{"compound": "In2Sn2Te3", "space_group": "R-3m", "system": "start: r²SCAN", "method": "G0W0@r2SCAN", "G0W0 electron lifetime at 2 eV [fs]": 13.2, "inelastic mean free path of electrons at 2 eV from one-shot GW [nm]": 16.3, "inelastic lifetime τ of 2 eV holes in the G0W0 approximation [fs]": 23.5, "G0W0 hole inelastic mean free path at 2 eV [nm]": 16.0, "inelastic mean free path of electrons at 5 eV from one-shot GW [nm]": 2.2}
{"compound": "2H-MoS₂", "space_group": "P6₃/mmc", "system": "temperature: 300", "method": "Boltzmann equation in r2SCAN+D4", "mean κ_lat at T = 300 K obtained by solving the phonon Boltzmann equation with r2SCAN force constants [W/(m K)]": 66.62, "lowest directional κL at 300 K (r2SCAN+vdW) [W/(m K)]": 3.84, "ratio of maximum to minimum directional lattice thermal conductivity at 300 K from the Boltzmann transport equation with the r2SCAN functional": 25.51, "r2SCAN+vdW average phonon linewidth-to-frequency ratio at 300 K [%]": 0.2, "relative coherence contribution to the lattice thermal conductivity at 300 K (BTE, r2SCAN) [%]": 0.04, "measured": "thermal conductivity 52 W/(m K) (298 K, few-layer)"}
{"compound": "Ga₂GeTe", "space_group": "Pmn2₁", "method": "r2SCAN+rVV10", "bulk modulus B [GPa]": 53}
{"compound": "CrRh₃", "space_group": "P6₃/mmc", "method": "r²SCAN", "modulus of elasticity in shear [GPa]": 111, "elastic modulus [GPa]": 288}
{"compound": "MgZr(BO₃)₂", "space_group": "R-3", "system": "temperature: 300", "method": "r²SCAN", "maximum directional lattice thermal conductivity at 300 K from the Boltzmann transport equation with r2SCAN [W/(m K)]": 9.87, "directionally averaged lattice thermal conductivity κl at 300 K for a monoisotopic composition (Peierls–Boltzmann equation, r2SCAN) [W/(m K)]": 9.44, "four-phonon contribution to the total scattering rate of heat-carrying phonons at 300 K (BTE, r2SCAN) [%]": 4.4, "Λ at κ_cum/κL = 0.5 (r2SCAN phonon BTE, 300 K) [nm]": 31.9, "lattice thermal conductivity κa at 300 K from r2SCAN BTE calculations [W/(m K)]": 9.87, "b-axis lattice thermal conductivity at 300 K from the Boltzmann transport equation with r2SCAN [W/(m K)]": 9.87}
{"compound": "ScAsSe₂S", "space_group": "Pnma", "method": "r2SCAN+rVV10", "cell volume per atom [Å^3/atom]": 24}
{"compound": "ordered Sn₀.₅Ge₀.₅Te", "space_group": "R3m", "method": "r2SCAN+rVV10", "density [g cm⁻³]": 5.97, "formation energy ΔEcp relative to the most competing phases [meV per atom]": 18, "cohesive energy (E_coh) [eV/atom]": 3.29}
{"compound": "YAuTe2", "space_group": "P3m1", "method": "HSE06", "calculated lowest direct bandgap [eV]": 1.24, "density [g cm⁻³]": 7.27, "formation energy ΔEcp relative to the most competing phases [meV per atom]": 74}